Crystal; Symmetry; Functional; DOS within ~0.2 eV of E_F [states/eV per atom]
PtPdSi4; R-3m; HSE; 0.248